Simulation summary

We ran r²SCAN on interstitial O at the asymmetric 52.2° grain boundary (3 -4 0)/(2 -11 10) (Σ75) in bcc W (site ranked 83 of 117 from the most stable by a learned potential, 0.66 solute atoms per nm²) and found that its minimum O–W separation is 1.98 Å, its net Bader charge of the O solute atom is -1.35 e and its O solute Voronoi volume is 9.5 Å3.